Computed values

| compound | space group | case | functional | remark | result |
|---|---|---|---|---|---|
| ZrO2, tetragonal, S.G. P42/nmc, 9.38% of cation sites occupied by Ge | - | fully relaxed Zr29Ge3O64 supercell, one special quasi-random structure | r2SCAN+rVV10 | - | density 6.047 g/cm³ |
| SiCl3F* → SiCl2F* + Cl* on C49 TiSi2(021) (Si-terminated, a < c < b setting) | - | - | r2SCAN+rVV10//rev-vdW-DF2 | the same calculation in rev-vdW-DF2 missed its lab check; the saddle is mainly another motion than the bond's breaking | activation barrier from the adsorbed reactant 0.58 eV; energy of the transition state relative to the gas-phase reactant 0.23 eV |
| the reaction IrCp(CO)2* + H* → Ir(CO)2* + CpH* on Ir(211) | - | - | harmonic transition-state theory on RPBE//rev-vdW-DF2 | the saddle is only one stage's, and another may be higher; DFT didn't follow the whole path | log10 of the backward rate constant in s⁻¹ (300 °C, per site at unit coverages) -1.4 |
| a-Si3N4 surface model with 4.3 NH2 sites and 4.3 NH sites per nm² | - | etch step (*N)3SiF + HF(g) → (*N)2SiF2 + *NH (HF breaking the Si-N back bond), Si site with initial bond lengths Si-F 1.61 Å and Si-N 1.74, 1.74, 1.75 Å, breaking the 1.75 Å bond, 1.16 nm² cell | HSE06-D3(BJ)//r2SCAN+rVV10 | one patch of a glass that a learned potential made; one site of one small amorphous model; the surface is metastable, as it has a lower form | theoretical gap of the thin slab with its surface states (before the step) 4.51 eV; highest occupied level of the slab (before the step, relative to vacuum) -5.37 eV; lowest unoccupied level of the slab (before the step, relative to vacuum) -0.86 eV |
| F/Si(100), coverage 8.5 F nm⁻², adsorbed on the clean p(2×2) buckled-dimer reconstruction | - | reaction F(g) → F(surface), 1.18 nm² supercell | HSE06//r2SCAN+rVV10 | r2SCAN+rVV10 missed its lab check on metals; a rebuilt layer, which a real surface needn't reach | mean reaction energy (from zero up to this coverage) -5.41 eV |
| adsorbed HF on bare Co(0001) | - | adsorbed as the whole molecule, 1.19 per square nanometre | r2SCAN+rVV10 | - | deformation energy of the surface 0.01 eV; deformation energy of the adsorbate 0.01 eV; interaction energy of the deformed adsorbate and surface -0.26 eV; nonlocal dispersion term of the adsorption energy -0.09 eV; zero-point energy change on adsorption 0.02 eV; highest harmonic wavenumber of the adsorbate 3762 cm-1 |
| amorphous In-Ga-Zn-O (In:Ga:Zn = 1:3:2) | - | Zn atom (neighbours O at 1.99, 1.99, 1.99 and 2.01 Å; nearest metal Zn at 2.86 Å; 3.8 Å from the defect) at an O vacancy (charge +1; the missing O was bonded to 2 Ga and 1 Zn; nearest metals Ga at 1.6 Å, Ga at 1.9 Å, Zn at 2.1 Å, Zn at 3.8 Å and Ga at 3.8 Å) | HSE06 on r2SCAN geometries | a learned potential made the glass; this form is never the stable one in HSE06 | net s spin on the atom (in its PAW sphere) 0.004 electrons; net p spin on the atom (in its PAW sphere) 0.005 electrons; net d spin on the atom (in its PAW sphere) 0.002 electrons |
| HfZrO4 | Pc | Al on the Zr site paired with an O monovacancy, ordered phase of the alloy, minimum-energy defect configuration at each q | r2SCAN meta-GGA | its two charges lie on unlike sites or axes; not checked against measurements | transition level above valence band (+1/0) 3.16 eV; pressure coefficient of the transition level's height above the valence band (+1/0) -43 meV/GPa; pressure coefficient of the transition level's depth below the conduction band (+1/0) 56 meV/GPa |
| the reaction OC(O)C(O)CC(O)O* → CC(O)C(O)O* + CO2* on Cu(111) | - | - | rev-vdW-DF2 | this method missed its lab check | activation barrier from the adsorbed reactant 0.71 eV |
| Si4O5N2 on Si(001) | - | Si dangling bond (backed by three Si, a centre of the Pb family) near the interface, 0.9 Å into the Si from interface 1, total charge +1, reaction: among the atoms of Si-H + H in a bond of the channel, a step that breaks Si-H and Si-H and forms Si-Si and H-H | r2SCAN meta-GGA | one path at one site in one model; a more direct path may be much lower; the end is hardly a minimum; the end differs between HSE06 and r2SCAN; a lower spin state wasn't relaxed; the same calculation in HSE06 missed its lab check | reverse barrier 0.09 eV |
| polar orthorhombic (Pca21) Hf0.5Zr0.5O2 with Y on 6.25% of the cation sites, Ce on 3.12% of the cation sites and compensating vacancies on 1.56% of the O sites | - | stress-free, one quasi-random Zr15Hf14Y2CeO63 cell, uniform polarization reversal with the polar and spacer layers swapping roles | DFT-LDA | not checked against measurements | switching barrier 39.6 meV per formula unit; energy of the reversed state relative to the start, with the dopants left in place 22.6 meV per formula unit; spontaneous polarization (half the charge switched along c) 48.4 μC/cm² |
| a-SiO2/a-InGaZnO4 interface with a nearby oxygen vacancy | - | at a depth of 0.8 Å in amorphous InGaZnO4 from interface 1 | r2SCAN meta-GGA | one site in one model; one charge is only metastable; the glass itself may hold the carrier; a lower structure may be missing; the same calculation in HSE06 missed its lab check | transition level above valence band of amorphous InGaZnO4 (+2/0) 2.21 eV |
| CCHCHCHC(ads) on NiAl(110) with Al/Ni termination | - | - | rev-vdW-DF2 | - | net Bader charge on the adsorbate -1.92 e; work function change on adsorption (one adsorbate per 0.94 nm²) -0.54 eV; highest harmonic wavenumber of the adsorbate 3075 cm-1 |
| amorphous In-Ga-Zn-O (In:Ga:Zn = 1:2:1) | - | In atom (bonded to 5 O; 3.61 Å from the defect) at an O vacancy (charge +2; the missing O was bonded to 2 Ga and 1 Zn; nearest metals Zn at 2.2 Å, Ga at 2.3 Å, Ga at 2.6 Å, Zn at 3.3 Å and Zn at 3.5 Å) | r2SCAN meta-GGA | not checked against measurements; a learned potential made the glass; without the cell's charged background, about 0.2 eV higher per unit of positive charge; with the core hole its sign may differ | initial-state In 1s binding-energy shift (relative to its element's mean in the defect-free film) 0.37 eV; initial-state In 1s binding-energy shift (relative to the same atom without the defect) 0.41 eV |
| the gas-phase dissociative ionization e⁻ + Sn(OH)(OiPr) → Sn(OiPr) + OH⁺ + 2 e⁻ | - | - | B2GP-PLYP-D3(BJ)//ωB97X-D3(BJ) | not checked against measurements | thermochemical threshold energy at 0 K 17.01 eV |
| PdSi | Pnma | interstitial Pd | r2SCAN meta-GGA | this method missed its lab check on diffusion in compounds | migration barrier (along a) 1.54 eV; activation energy of diffusion, formation plus migration (along a, stoichiometric crystal at 300 °C) 3.63 eV; migration barrier (along b) 1.35 eV; activation energy of diffusion, formation plus migration (along b, stoichiometric crystal at 300 °C) 3.45 eV; migration barrier (along c) 1.54 eV; activation energy of diffusion, formation plus migration (along c, stoichiometric crystal at 300 °C) 3.63 eV |